First-principles data

[PBEsol] Y3Mg2Ru (P4/mmm): phonon-limited resistivity at 300 K along the best direction = 40.55 μΩ cm, ratio of the highest to the lowest resistivity by direction = 1.24, phonon-limited resistivity at 77 K by Ziman's formula = 8.05 μΩ cm, rise of the phonon-limited resistivity with temperature at 300 K = 0.352 % per K, Drude lifetime of the electrons at 300 K = 11.4 fs, plasma energy in PBEsol = 3.14 eV